Calculated properties

Sc2Se (I4/mmm) by vdW-DF-cx → density of states within about 0.4 eV of the Fermi level 0.838 states/eV per atom